Calculated properties

[TASK] sodium hydroselenide in #11, +2.25% shear strain between [001] and [010] (remark: doubtful): hole effective mass (harmonic mean over directions) = 0.938 m0